{"compound": "dicalcium cuprate (Ca₂CuO₃)", "space_group": "No. 71", "method": "HSE06 (on a learned potential's structures, which DFT didn't relax again where its forces were small, with any size correction from that potential's own relaxations, and in HSE06's lattice)", "remark": "here with no correction for the supercell's size", "migration barrier for O by vacancies in all three directions, by HSE06 [eV]": 2.05}
{"compound": "Pb₄HfTi₃O₁₂", "space_group": "No. 160", "system": "ion: O, by: vacancy, directions: 3", "method": "HSE06 (on a learned potential's structures, which DFT didn't relax again where its forces were small, with any size correction from that potential's own relaxations, and in HSE06's lattice)", "migration barrier for O by vacancies in all three directions, by HSE06 [eV]": 0.45}
{"compound": "LaPaO₄", "space_group": "No. 141", "system": "ion: O, by: vacancy, directions: 3", "method": "a search for hops corrected in HSE06 (with a learned potential, which alone relaxed some or all structures)", "migration barrier for O by vacancies in all three directions, by HSE06 [eV]": 0.34}
{"compound": "perovskite calcium metastannate", "system": "ion: O, by: vacancy, directions: 3", "method": "HSE06 (on a learned potential's structures, which DFT didn't relax again where its forces were small, with any size correction from that potential's own relaxations, and in HSE06's lattice)", "migration barrier for O by vacancies in all three directions, by HSE06 [eV]": 0.69}
{"compound": "Ba₂CuO₃", "space_group": "No. 71", "method": "a search for hops corrected in HSE06 (with a learned potential, which alone relaxed some or all structures)", "remark": "here with no correction for the supercell's size", "migration barrier for O by vacancies in all three directions, by HSE06 [eV]": 1.93}